{"compound": "IrN2", "space_group": "P21/c", "method": "HSE06", "shortest distance from Ir to its first shell of neighbours [Å]": 2.028, "longest distance from Ir to its first shell of neighbours [Å]": 2.105}